Crystal, Method, Result
Ru (10-11) GB decorated with S on the contracted substitutional site, "r2SCAN (CP2K, on a learned potential's structure)", specific resistance 0.7545 fΩ m²
O/Ir(111) at -2% strain, BEEF-vdW (Quantum ESPRESSO), adsorption energy of oxygen at a coverage of 1/4 ML -1.43 eV; work function shift at 1/4 ML coverage 0.58 eV
"B-for-Si substitution at plane 3, site 1 (4-fold coordinated by Si) in a-Ti0.50Si0.50-on-Si contact sample 23", HSE06 + SOC (our DFT code), segregation energy relative to the bulk -0.807 eV; change in electron Schottky barrier height 0.509 eV
Mo Σ13(510) grain boundary, "r2SCAN (VASP, on a learned potential's structure, mesh ang: 32, semicore: True)", specific grain-boundary energy 1.96 J/m²
"As hopping along O-Si⁴⁺-O at a Si(111)/SiO2 interface, model A (around 8: Si-O-Si 131° and 117°)", PET-MAD (a learned potential), formation energy E_f relative to the atom in bulk crystalline Si 4.48 eV; energy after the jump minus energy before -0.597 eV
-4%-strained Ni/Co/Ru(0001) surface (one Ni layer) with adsorbed oxygen, BEEF-vdW (Quantum ESPRESSO), adsorption energy of oxygen at a coverage of 1/4 ML -2.11 eV; differential adsorption energy of oxygen on going from 1/4 to 1/2 monolayer -1.47 eV; adsorption energy of oxygen on increasing the coverage from 1/2 to 1 ML -0.114 eV; work function shift at 1/4 ML coverage 0.85 eV; out-of-plane O vibration frequency at 1/4 monolayer 425 1/cm
(10-12) GB in ruthenium missing its loosely packed atom, r²SCAN, E_seg per defect -0.393 eV; excess volume per unit grain boundary area 0.901 Å; specific resistance 0.8319 fΩ m²
Σ11(113) CSL boundary in Cu with C occupying interstice 1 in a 2-fold enlarged cell, "r2SCAN (our DFT code, on a learned potential's structure)", specific resistance 0.5278 fΩ m²